Formula  Method  Remark  ETS − EIS, with the reactants adsorbed separately as the initial state [eV]
reaction BCl* + H* → HCl* + B* on Ir(111)  r2SCAN+rVV10//rev-vdW-DF2  the same calculation in rev-vdW-DF2 missed its lab check; only an estimate, as no saddle converged  2.02
CH3C(CH)O* + O* → CH3C(C)O* + OH* on Ru(10-15)  optB88-vdW//rev-vdW-DF2  the same calculation in rev-vdW-DF2 missed its lab check  1.31
MoOCl4* + B* → MoOCl3* + BCl* on Mo(110)  optB88-vdW//rev-vdW-DF2  the same calculation in rev-vdW-DF2 missed its lab check; the barrier may be far too high, as the path may not begin at the reactant's lowest pose  0.72
reaction of adsorbed Al(N(CH3)2)2 with adsorbed ScI3 to give adsorbed Al(N(CH3)2)2I and ScI2 on the Al/Sc-terminated (111) surface of Al3Sc  r2SCAN+rVV10//rev-vdW-DF2  the same calculation in rev-vdW-DF2 missed its lab check  0.98